According to vdW-DF-cx, Ag₂AuSn in P3m1 (under biaxial strain of +0.5% in the (0001) plane) (remark: doubtful) has an electronic density of states near the Fermi level (within about 0.2 eV) of 0.299 states/eV per atom.

According to DFT-PBE, TaWMo₂P₄ in Pmm2 has an electronic density of states near the Fermi level (within about 0.2 eV) of 0.447 states/eV per atom.